G₀W₀@r2SCAN run on NaZn2InTe4 (Pmn21), start: r²SCAN finished: lowest direct r2SCAN+G0W0 bandgap = 2.26 eV, minimum direct gap minus fundamental gap from G0W0 on top of r2SCAN = 0.00 eV